Crystal; System; Theory; Remark; Result
α-cristobalite SiO2(101) with 4.9 single silanols per nm²; "band of the Si-O stretch of OH bonded to Si (mixed with the bend of OH bonded to Si; motion of the slab's own bonds; 9 modes per cell) at the reacting site before the step O-H* + Hf(OiPr)4 → O-Hf(OiPr)3* + iPrOH, 1.6 nm² cell"; PBEsol; -; average length of the stretching bonds 1.641 Å
bare Ru(0001); band of the antisymmetric C-H stretch of CH3 bonded to Al (2 modes per cell) at the reacting site after the step AlMe2(OiPr) → AlMe(OiPr)* + Me*, 1.0 nm² cell; r2SCAN+rVV10; the product may have lower forms; "average length of the stretching bonds 1.095 Å; Cartesian IFC between the bonded atoms in the bond direction 29.9 eV/Å²"
β-Si3N4(0001) covered with OH (6.0 nm⁻²) and NH (6.0 nm⁻²); band of the Si-O stretch of OH bonded to Si (3 modes per cell) at the reacting site before the step O-H* + HfCl4 → O-HfCl3* + HCl, cell area 1.5 nm²; rev-vdW-DF2; -; average length of the stretching bonds 1.645 Å
hydroxylated (-111) face of monoclinic-phase HfO2 with singly coordinated OH at 2.3 nm⁻² and bridging OH at 2.3 nm⁻²; "band of the Mo-O stretch of O bonded to Mo (the lower in wavenumber of 2 such; one mode per cell) at the reacting site after the step O-H* + MoOCl4 → O-MoOCl3* + HCl, cell area 1.3 nm²"; PBEsol; "other bonds also changed, which the equation doesn't show; the product may have lower forms"; average length of the stretching bonds 1.720 Å